First-principles data

At the DFT-LDA level, r-TiO2 (rutile phase) ((111) film strained 50% of the way to the lattice of IrO2, space group C2/m) (remark: not checked against measurements; its symmetry isn't settled) shows an energy of the strained cell relative to the stress-free cell of 9.1 meV per formula unit, an average in-plane stress (tensile positive) of -0.9 GPa, an ε_in-plane imposed through the basal lattice constant (tensile strain positive) of -1.23 % and an in-plane film strain due to the mismatch in c (positive if tensile) of 3.78 %.
At the r2SCAN+rVV10 level, rutile TiO2 ((111) film at +2% biaxial strain, space group C2) (remark: not checked against measurements; functionals give different space groups) shows an energy of the strained cell relative to the stress-free cell of 29.4 meV per formula unit and an average in-plane stress (tensile positive) of 6.9 GPa.
According to GGA-PBEsol, RP-phase Ba3Ti2O7 ((001) film at -2% biaxial strain, space group I4/mmm) (remark: not checked against measurements) has an energy of the strained cell relative to the stress-free cell of 90.1 meV per formula unit and an average in-plane stress (tensile positive) of -4.9 GPa.
According to DFT-LDA, SrTiO3 perovskite ((110) film clamped to the lattice of CaRuO3, space group Imma) (remark: not checked against measurements) has an energy of the strained cell relative to the stress-free cell of 54.6 meV per formula unit, an average in-plane stress (tensile positive) of -7.9 GPa and an ε_biaxial (positive in tension) of -2.11 %.
At the GGA-PBEsol level, perovskite SrTiO3 with 3 Ba for Sr in 4 formula units (lowest arrangement found, (111) film at 0% biaxial strain, space group Pm) (remark: not checked against measurements; for one orientation of the dopants) shows an energy of the strained cell relative to the stress-free cell of -0.3 meV per formula unit and an average in-plane stress (tensile positive) of -0.1 GPa.
According to DFT-LDA, Ruddlesden-Popper Sr2TiO4 ((001) film at -0.5% biaxial strain, space group I4/mmm) (remark: not checked against measurements) has an energy of the strained cell relative to the stress-free cell of 4.4 meV per formula unit and an average in-plane stress (tensile positive) of -1.6 GPa.
According to GGA-PBEsol, KNbO3 perovskite ((001) film at +1% biaxial strain, space group Amm2) (remark: not checked against measurements) has an energy of the strained cell relative to the stress-free cell of 2.8 meV per formula unit and an average in-plane stress (tensile positive) of 1.0 GPa.
According to DFT-LDA, LaAlO3 perovskite ((001) film at -3% biaxial strain, space group I4/mcm) (remark: not checked against measurements) has an energy of the strained cell relative to the stress-free cell of 110.6 meV per formula unit and an average in-plane stress (tensile positive) of -12.7 GPa.
At the GGA-PBEsol level, rutile TiO2 with 2 Al for Ti and 1 O vacancy in 16 formula units (lowest arrangement found, (110) film at +1% biaxial strain, space group Cm) (remark: not checked against measurements; the rutile cell can't hold a distortion that may lower it; for one orientation of the dopants) shows an energy of the strained cell relative to the stress-free cell of 8.8 meV per formula unit and an average in-plane stress (tensile positive) of 4.5 GPa.
According to r2SCAN+rVV10, rutile TiO2 ((110) film clamped to the lattice of WO2, space group Imma) (remark: not checked against measurements) has an energy of the strained cell relative to the stress-free cell of 198.8 meV per formula unit, an average in-plane stress (tensile positive) of -9.1 GPa, an ε_in-plane imposed through the basal lattice constant (tensile strain positive) of 6.62 % and an in-plane film strain due to the mismatch in c (positive if tensile) of -6.06 %.
According to r2SCAN+rVV10, rutile TiO2 with 2 Al_Ti and 1 V_O per 8-f.u. cell (lowest arrangement found, (101) film strained 50% of the way to the lattice of RuO2, space group P1) (remark: not checked against measurements) has an energy of the strained cell relative to the stress-free cell of 0.7 meV per formula unit, an average in-plane stress (tensile positive) of -0.7 GPa, an ε_in-plane imposed through the basal lattice constant (tensile strain positive) of -0.75 % and an in-plane film strain due to the mismatch in c (positive if tensile) of 2.58 %.
At the GGA-PBEsol level, rutile TiO2 with 2 Al_Ti and 1 V_O per 8-f.u. cell (lowest arrangement found, (110) film clamped to the lattice of MoO2, space group P1) (remark: not checked against measurements) shows an energy of the strained cell relative to the stress-free cell of 170.6 meV per formula unit, an average in-plane stress (tensile positive) of -5.7 GPa, an ε_in-plane imposed through the basal lattice constant (tensile strain positive) of 6.54 % and an in-plane film strain due to the mismatch in c (positive if tensile) of -5.91 %.
According to GGA-PBEsol, germanium-alloyed rutile TiO2 containing 1 Ge in place of Ti per 8 formula units ((110) film at 0% biaxial strain, space group C2/m) (remark: not checked against measurements; for one orientation of the dopants) has an energy of the strained cell relative to the stress-free cell of 0.0 meV per formula unit and an average in-plane stress (tensile positive) of 0.0 GPa.
According to r2SCAN+rVV10, zirconium-alloyed rutile TiO2 containing 1 Zr in place of Ti per 8 formula units ((101) film clamped to the lattice of SnO2, space group P1) (remark: not checked against measurements; for one orientation of the dopants) has an energy of the strained cell relative to the stress-free cell of 70.5 meV per formula unit, an average in-plane stress (tensile positive) of 9.0 GPa, an ε_in-plane imposed through the basal lattice constant (tensile strain positive) of 2.63 % and an in-plane film strain due to the mismatch in c (positive if tensile) of 6.98 %.
According to DFT-LDA, RP-phase Sr2HfO4 ((001) film at +2% biaxial strain, space group P42/ncm) (remark: not checked against measurements) has an energy of the strained cell relative to the stress-free cell of 63.1 meV per formula unit and an average in-plane stress (tensile positive) of 4.8 GPa.
At the GGA-PBEsol level, rutile TiO2 with 1 Mg_Ti and 1 V_O per 8-f.u. cell (lowest arrangement found, (101) film clamped to the lattice of RuO2, space group P1) (remark: not checked against measurements; for one orientation of the dopants) shows an energy of the strained cell relative to the stress-free cell of 23.4 meV per formula unit, an average in-plane stress (tensile positive) of -5.8 GPa, an ε_in-plane imposed through the basal lattice constant (tensile strain positive) of -3.11 % and an in-plane film strain due to the mismatch in c (positive if tensile) of 4.05 %.